r²SCAN with HSE06 band edges run on thortveitite-type Sc₂Ge₂O₇ (space group No. 12), O vacancy (VO), Wyckoff 2c, x = 0, y = 0, z = 0.5, in the chemical potential limit that most favors the defect (remark: further charges may be stable; The perfect crystal gains by a distortion that a defect or a carrier set off in another calculation, so it is probably unstable at 0 K, and these numbers are for the undistorted form) finished: E_form (EF at midgap) = 0.19 eV
HSE06 run on Y₃TaO₇(001) surface (space group No. 63), outermost layer 2 O, subsurface YTa, from the bulk band edges finished: E_vac − E_CBM = 1.57 eV
r²SCAN+rVV10 run on Ag₂InGaTe₂Se₂(201̄) surface (space group No. 5), outermost layer AgInTe₂, subsurface AgGaSe₂, from the bulk band edges finished: valence band maximum below the vacuum level = 5.41 eV
HSE06 run on α-quartz SiO₂, O–O defect pair (Oᵢ–Oᵢ) (remark: O_i–O_i(-3) is lower with its parts further apart; O_i–O_i(-3) may not be converged) finished: total magnetization for charge state q = -3 = 1 μB
r²SCAN run on NiNb4S8 (space group P63/mmc), (0001) surface, ending in half a plane of Ni over 4 S finished: direction-averaged surface stress (tensile positive) = -0.3 N/m
HSE06 run on La3BiO7 (space group Cmcm), (110) surface, ending in half a plane of O over 2 O and La, from the bulk band edges finished: E_vac − E_CBM = 3.53 eV
r²SCAN with HSE06 band edges run on CaMg₃GeN₄ (space group No. 8), Sb replacing Ge (SbGe), chemical potentials set by the host's decomposition products finished: E_form (EF at midgap) = 2.15 eV
r²SCAN with HSE06 band edges run on monoclinic AlNbO4 (space group C2/m), N on O's site, site 4i at 0.36 0 0.3, in the growth that favours it most finished: formation energy E_f of the defect with charge +1 for a Fermi level at the top of the valence band = 1.54 eV, formation energy E_f of the defect with charge 0 for a Fermi level at the top of the valence band = 2.70 eV, formation energy E_f of the defect with charge -1 for a Fermi level at the top of the valence band = 4.97 eV